Computed values

## KTi2F6 (Fm-3m)
r2SCAN, from the optical spectrum results
free-carrier plasma energy: 2.16 eV

## SnMgLi (F-43m)
r2SCAN, from the optical spectrum results
free-carrier plasma energy: 5.70 eV